Calculated properties

1. low-density amorphous InGaZnO4 (5.24 g/cm³), O atom (neighbours Zn at 1.89 Å (which has 4 O), Zn at 2.02 Å (4 O), In at 2.15 Å (5 O), In at 2.17 Å (6 O); 2.45 Å from the defect) at interstitial H (charge 0; as H on metal; nearest metals Zn at 1.7 Å, Zn at 2.3 Å, Zn at 2.9 Å, Ga at 3.1 Å and In at 3.4 Å): r2SCAN (remark: a learned potential made the glass; this form is never the stable one in HSE06) isotropic ¹⁷O hyperfine coupling -51.7 MHz, principal ¹⁷O hyperfine value (smallest in size) -38.2 MHz, principal ¹⁷O hyperfine value (middle in size) -38.4 MHz, principal ¹⁷O hyperfine value (largest in size) -78.6 MHz
2. amorphous oxide of Ga and Zn in the atomic ratio 1:2, O atom (neighbours Ga at 1.86 Å (which has 3 O), Zn at 1.98 Å (4 O), Zn at 2.08 Å (4 O), Zn at 2.17 Å (4 O); 3.55 Å from the defect) at an O vacancy holding one H (charge 0; as H on metal; the missing O was bonded to 4 Zn; nearest metals Zn at 1.7 Å, Zn at 2.0 Å, Zn at 2.3 Å, Zn at 2.7 Å and Zn at 3.2 Å): LAK on r2SCAN geometries (remark: not checked against measurements; a learned potential made the glass; it may ionize in a larger cell; this form is never the stable one in HSE06) isotropic ¹⁷O hyperfine coupling -54.8 MHz, principal ¹⁷O hyperfine value (smallest in size) -42.6 MHz, principal ¹⁷O hyperfine value (middle in size) -43.0 MHz, principal ¹⁷O hyperfine value (largest in size) -78.8 MHz
3. amorphous oxide of Ga and Zn in the atomic ratio 1:5, O atom (neighbours Zn at 1.91 Å (which has 4 O), Zn at 1.92 Å (5 O), Zn at 1.96 Å (4 O), Zn at 2.22 Å (5 O); 2.51 Å from the defect) at interstitial H (charge 0; as H on metal; nearest metals Zn at 1.8 Å, Zn at 1.8 Å, Zn at 2.7 Å, Zn at 2.9 Å and Zn at 2.9 Å): LAK on r2SCAN geometries (remark: a learned potential made the glass; this form is never the stable one in HSE06) isotropic ¹⁷O hyperfine coupling -19.6 MHz, principal ¹⁷O hyperfine value (smallest in size) -4.7 MHz, principal ¹⁷O hyperfine value (middle in size) -5.0 MHz, principal ¹⁷O hyperfine value (largest in size) -49.2 MHz
4. amorphous oxide of In and Ga in the atomic ratio 1:2, O atom (neighbours Ga at 1.86 Å (which has 4 O), Ga at 1.86 Å (3 O), Ga at 1.95 Å (5 O); 2.84 Å from the defect) at an O vacancy (charge +1; the missing O was bonded to 3 Ga; nearest metals Ga at 1.9 Å, Ga at 2.0 Å, Ga at 2.5 Å, In at 3.2 Å and Ga at 3.3 Å): r2SCAN (remark: not checked against measurements; a learned potential made the glass; it may ionize in a larger cell; this form is never the stable one in HSE06) isotropic ¹⁷O hyperfine coupling -61.8 MHz, principal ¹⁷O hyperfine value (smallest in size) -54.5 MHz, principal ¹⁷O hyperfine value (middle in size) -54.6 MHz, principal ¹⁷O hyperfine value (largest in size) -76.2 MHz
5. amorphous mixed oxide of indium, gallium and zinc in the atomic proportions 1:3:2, O atom (neighbours Ga at 1.84 Å (which has 4 O), Ga at 1.87 Å (3 O), Ga at 1.93 Å (5 O); 2.26 Å from the defect) at an O vacancy (charge +1; the missing O was bonded to 1 Ga and 3 Zn; nearest metals Zn at 1.4 Å, Ga at 1.6 Å, Ga at 3.2 Å, Zn at 3.2 Å and Ga at 3.6 Å): HSE06 on r2SCAN geometries (remark: not checked against measurements; a learned potential made the glass; this form is never the stable one in HSE06) isotropic ¹⁷O hyperfine coupling -45.7 MHz, principal ¹⁷O hyperfine value (smallest in size) -33.8 MHz, principal ¹⁷O hyperfine value (middle in size) -34.0 MHz, principal ¹⁷O hyperfine value (largest in size) -69.5 MHz
6. amorphous Ga2O3, O atom (neighbours Ga at 1.87 Å (which has 4 O), Ga at 1.94 Å (4 O), Ga at 2.22 Å (6 O); H at 1.86 Å; 1.86 Å from the defect) with the most spin in its sphere at interstitial H (charge 0; as H on metal; nearest metals Ga at 1.8 Å, Ga at 2.3 Å, Ga at 2.7 Å, Ga at 3.0 Å and Ga at 3.0 Å): HSE06 on r2SCAN geometries (remark: a learned potential made the glass; this form is never the stable one in HSE06) isotropic ¹⁷O hyperfine coupling -88.0 MHz, principal ¹⁷O hyperfine value (smallest in size) -24.0 MHz, principal ¹⁷O hyperfine value (middle in size) -25.0 MHz, principal ¹⁷O hyperfine value (largest in size) -214 MHz